Task: estimate the r2SCAN+rVV10 result for the Co-Ni-Ga compound Co2NiGa3 (P4/mmm, tetragonal).
Answer: density of states N(E) averaged over approximately EF ± 0.2 eV 0.448 states/eV per atom

Q: What does hybrid DFT (HSE06) give for the (101) face of Zr4CuAs (zirconium copper arsenide) (P4/mcc, tetragonal) (8.3 Å thin film)?
A: The density of states N(E) averaged over approximately EF ± 0.2 eV is 0.668 states/eV per atom.

Task: estimate the MS-PBEl result for the (0001) face of Pd-In compound Pd3In (P6_3/mmc, hexagonal) (20.4 Å thin film).
Answer: density of states N(E) averaged over approximately EF ± 0.2 eV 0.868 states/eV per atom

Task: estimate the r2SCAN+rVV10 result for the (001) face of Pd-Au-Al compound PdAu2Al6 (Immm, orthorhombic) (19.0 Å thin film).
Answer: density of states N(E) averaged over approximately EF ± 0.2 eV 0.401 states/eV per atom

Task: estimate the DFT (r2SCAN) result for La6C2N(010) (C2/m, monoclinic) (5.5 Å thin film).
Answer: density of states N(E) averaged over approximately EF ± 0.2 eV 1.146 states/eV per atom

Task: estimate the DFT (r2SCAN) result for the (110) face of Ta4GaB (tantalum gallium boride) (P4/mcc, tetragonal) (8.5 Å thin film) (remark: doubtful).
Answer: density of states N(E) averaged over approximately EF ± 0.2 eV 0.696 states/eV per atom

Q: What does optB88-vdW give for the (0001) surface of TaRh3 (P63/mmc) (11.0 Å film)?
A: The density of states N(E) averaged over approximately EF ± 0.2 eV is 1.124 states/eV per atom.

Task: estimate the DFT (LDA) result for the (100) face of ScFeC2 (scandium iron carbide) (P4/nmm, tetragonal) (9.9 Å thin film).
Answer: density of states N(E) averaged over approximately EF ± 0.2 eV 0.594 states/eV per atom, spin polarization near EF -34.94 % and maximum atom-resolved spin moment 2.277 Bohr magnetons